Within r2SCAN, LiScTe$_2$ in Pmma, no. 51 is found to have a density of 4.871 g/cm^3 and an average nearest-neighbor distance of 2.928 Å. Within WC, B2PN in I-42d is found to have a conduction-band effective mass of 0.34 m_0. TlHgSbBr$_6$ in P312, no. 149 was studied in PBEsol, where its hole effective mass m$_h$* harmonically averaged over directions equals 3.026 m_0, its Hill shear modulus equals 4.50 GPa, its polycrystalline Young's modulus (Hill) equals 12.33 GPa, its elastic modulus C$_{11}$ equals 27.63 GPa and its elastic modulus C$_{12}$ equals 16.84 GPa. Within LDA, Ga$_5$Al$_3$TeSe$_7$ in P3m1, no. 156 (-2.25% equibiaxial strain in (0001), other strain components zero) (remark: doubtful: the gap is so narrow that the bands may be inverted) is found to have a hole effective mass m$_h$* harmonically averaged over directions of 0.255 m_0. SrNbB$_4$ in P6/mmm, no. 191 was studied in TM, where its formation energy per atom equals -0.5 eV/atom. Hf$_2$IrPdSi$_2$ in Pmn2$_1$, no. 31 was studied in r2SCAN, where its volume equals 16 A^3/atom. GeTe$_2$ in I4/mcm, no. 140 was studied in WC (remark: doubtful: it includes the strain energy of another functional's geometry), where its formation energy per atom equals 0.1 eV/atom. C$_{28}$H$_{32}$CdO$_9$ in C2, no. 5 was studied in LDA, where its conduction-band effective mass equals 3.07 m_0. Within HSE06+D3(BJ), NbW3S7Te in P3m1 is found to have a density of states within about 0.4 eV of the Fermi energy of 0.176 states/eV per atom. Within rev-vdW-DF2, AgAlP2SeS5 in P1 is found to have a formation energy per atom of -0.5 eV/atom. Cd$_5$ZnS$_4$TeSe in Pm, no. 6 was studied in HSE06, where its theoretical minimum vertical band gap equals 1.266 eV. Within r2SCAN, La$_3$YAu$_4$Sn$_4$ in C2/m, no. 12 is found to have a formation energy per atom of -0.9 eV/atom.